{"compound": "bare Pd(111) slab", "system": "surface Pd atom (bonded to H and 9 Pd; level with the adsorbate-free surface's top heavy atom; one of 6 alike) beside reacted trisilylamine (split into H6NSi3 (on Pd) and 3 × H (on Pd)), coverage 0.95 per nm²", "method": "PBEsol ΔSCF on r²SCAN+rVV10 geometries", "remark": "its lab check passed, but had no case like this; other products may be lower", "Pd 3d5/2 binding energy (referenced to the Fermi level, calibrated to one measured line) [eV]": 335.02, "palladium 3d5/2 core-electron binding energy shift (ΔCEBE) from the same level in the substrate [eV]": -0.07}